DFT results

| formula | symmetry | system | method | remark | result |
|---|---|---|---|---|---|
| polar orthorhombic (Pca21) Hf0.5Zr0.5O2 with Al on 6.25% of the cation sites and compensating vacancies on 1.56% of the O sites | - | (111) epitaxial film, biaxial strain of +1%, alloy modelled by one Hf15Zr15Al2O63 SQS, spatially uniform switching via a tetragonal structure | PBEsol | the same calculation in r2SCAN+rVV10 missed its lab check; the tetragonal structure is distorted; real films switch at far lower fields | intrinsic coercive field from the path's steepest slope (forward) 9.0 MV/cm; intrinsic coercive field from the path's steepest slope (backward) 5.1 MV/cm |
| bare molybdenum(110) | - | reaction Mo(NtBu)2(NMe2)2 → Mo(NtBu)(NMe2)2* + NtBu* (Mo(NtBu)2(NMe2)2 = bis(tert-butylimido)bis(dimethylamido)molybdenum) at a full inhibitor layer of 3-hexyne (bound by hexyne → C6H9* + ½ H2; 3.3 per nm²), 1.54 nm² supercell | r2SCAN+rVV10 | not checked against measurements; from a constrained structure, not a true saddle; its electronic state is in doubt | transition-state energy (relative to the separated reactants) 5.41 eV; activation barrier (from the adsorbed state) 6.21 eV; shift of the transition-state energy by the inhibitor (inhibited less uninhibited surface, each at its best site) 10.24 eV |
| wz-ZnO with a cation-site Mg concentration of 16.7% | - | (0001) layer under equibiaxial strain of +1%, one Zn40Mg8O48 special quasi-random cell, domain-wall-free polarity inversion through the h-BN-like layered structure | LDA | - | spontaneous polarization (half the charge switched along c) 82.1 μC/cm² |
| B-substituted Al0.67Sc0.33N in the layered hexagonal phase, kept flat, with B at 8.33% cation-site occupancy | - | pinned to the wurtzite polymorph's (0001) surface mesh, biaxial in-plane strain of +3%, cation disorder from a single Al28Sc16B4N48 SQS | PBEsol | not checked against measurements | lattice constant a 3.350 Å; lattice constant c 4.416 Å |
| gaseous OsI2⁻ | - | quartet, anion of: osmium diiodide | ωB97X-D3(BJ) | - | harmonic wavenumber (mode 1 of 4 in ascending order) 45 cm-1; harmonic wavenumber (mode 2 of 4 in ascending order) 46 cm-1; harmonic wavenumber (mode 3 of 4 in ascending order) 161 cm-1; harmonic wavenumber (mode 4 of 4 in ascending order) 219 cm-1 |
| Cl adsorbed on clean Cu(100), coverage 15.8 nm⁻² | - | 1.01 nm² surface cell | RPBE//r2SCAN+rVV10 | a rebuilt layer, which a real surface needn't reach; r2SCAN+rVV10 missed its lab check on level shifts | work function 5.50 eV; change in work function from the unmodified surface 1.15 eV |
| cubic ruthenium (Ru) | Fm-3m | lead on a ruthenium site at a coherent twin boundary (CTB) on (111) | PBEsol on r2SCAN geometries | not checked against measurements; the reference site may not be converged | segregation energy (on the site nearest the fault plane, negative if bound) 0.541 eV; segregation energy (on the lowest site near the fault, negative if bound) -0.047 eV |
| hydrogenated amorphous SiCN with 39 atomic percent hydrogen (simulated as Si36N22C28H54) | - | reaction Si-CH3 + H2O → Si-OH + CH4 of one molecule with one Si-CH3 bond, one site picked for a low-lying TS, d(Si–C) = 1.87 Å, attacked Si bound to 2 N + 2 C, leaving C to 3 H + 1 Si, ∠Si–C–X = 109°, 110°, 114° | PBE0-D3(BJ) on r2SCAN+rVV10 geometries | barely checked against measurements; the glass is a bond-switching model; probably about 0.2 eV too low, to judge by coupled cluster on molecules | transition-state energy (relative to the free gas and the empty glass) 1.47 eV; activation barrier (from the molecule's lowest state beside the bond) 2.00 eV |
| (0001)-oriented β-Si3N4 surface exposing 6.0 Si-H sites/nm² and 6.0 NH sites/nm² | - | butanethiol adsorbed, 1.50 nm² supercell | HSE06-D3(BJ)//r2SCAN+rVV10 | not checked against measurements | molecular adsorption energy (negative if bound) -0.67 eV |
| glassy In2O3 | - | O atom (neighbours In at 2.13 Å (which has 5 O), In at 2.24 Å (5 O), In at 2.29 Å (5 O), In at 2.52 Å (6 O); 2.71 Å from the defect) at an O vacancy (charge +2; the missing O was bonded to 3 In; nearest metals In at 2.2 Å, In at 2.4 Å, In at 2.6 Å, In at 3.2 Å and In at 3.6 Å) | r2SCAN ΔSCF | not checked against measurements; a learned potential made the glass; without the cell's charged background, about 0.2 eV higher per unit of positive charge | core-level O 1s binding-energy shift (relative to its element's mean in the defect-free film) 0.22 eV |
| Co on the Ru site at the Σ3 (112)[1-10] symmetric tilt grain boundary of CsCl-type RuAl | - | segregant areal density 1.15 nm^-2 | LDA | the functionals differ on the solute's moment | magnetic moment of the Co solute 0.57 μB |
| the gas-phase dissociative ionization e⁻ + RhCp(CO)(SMe2) → RhCp(SMe2) + CO⁺ + 2 e⁻ | - | - | PBE0-D3(BJ)//ωB97X-D3(BJ) | not checked against measurements; a ground state's spin is unsure | thermochemical threshold energy at 0 K 16.43 eV |